Formula, Space group, Case, Theory, Remark, Result
Au2Ca4Ge(0001) slab, "R-3m, #166", film 16.5 angstroms in thickness, HSE06, -, calculated Eg 0.00 eV
Fe3Ga3HfIr3Ti2, "Imm2, #44", -, r²SCAN, -, volume 13.6 Å³/atom
CsLiPbSe2(110) slab, "C2/m, #12", film 8.6 angstroms in thickness, HSE03+SOC, -, calculated Eg 2.20 eV
MoSe2Te2W, "Pmm2, #25", "I at the Te position (I_Te) (next to 3 W), substituted fraction x = 1/8", HSE06+D3(BJ), -, calculated widest gap in the density of states around EF 0.770 eV; calculated energy of the lowest unoccupied state relative to the highest occupied state 0.000 eV
Mo2SSe2Te, Cm, "sheet, 1 layer", GGA-PBEsol, doubtful, conduction band minimum below the vacuum level 4.00 eV
barium peroxide, "Pnma, #62", -, HSE06+BSE, -, binding energy Eb of the lowest-energy direct exciton 1.930 eV
CdHg3STe3, "R3m, #160", "Cu at the Cd position (Cu_Cd), substituted fraction x = 1/4", r²SCAN, -, substitution energy E_sub 1.14 eV
In3Ga5P7Sb, Pm, -, HSE06, -, calculated widest gap in the density of states around EF 0.302 eV; calculated energy of the lowest unoccupied state relative to the highest occupied state 0.302 eV